First-principles data

At the DD-PBE0 level, monoclinic PbCdBr$_{2}$I$_{2}$ in C2/m shows a calculated electronic band gap of 3.67 eV.
At the SevenNet-0 (machine-learned potential) level, tetragonal Mg$_{3}$InN$_{3}$ (magnesium indium nitride) in P4/mmm shows an enthalpy of formation of -0.33 eV atom⁻¹.
At the HSE06 level, trigonal V$_{2}$STe$_{3}$ in P$\bar{3}$m1 shows a density of electronic states g(E) within roughly 0.4 eV on either side of the Fermi level of 0.208 states/eV per atom, a spin polarization near the Fermi level of 11.13 % and a largest atomic spin magnetic moment of 1.416 Bohr magnetons.
At the r2SCAN+rVV10 level, trigonal Ta$_{3}$TiW$_{2}$C$_{3}$ (tantalum titanium tungsten carbide) in P3m1 shows a volume of 13.1 A^3/atom.